Calculated properties

the gas-phase dissociation Hf(EtCp)(NMe2)⁺ (rearranged) → Hf(NMe2) + EtCp⁺ was studied in ωB97M-V//ωB97X-D3(BJ) (remark: not checked against measurements; a ground state's spin is unsure), where its dissociation energy at 0 K equals 6.89 eV. the gas-phase dissociation MoCl(NMe2)⁻ → Mo(NMe2) + Cl⁻ was studied in ωB97M-V//ωB97X-D3(BJ) (remark: not checked against measurements; a ground state's spin is unsure), where its dissociation energy at 0 K equals 2.07 eV.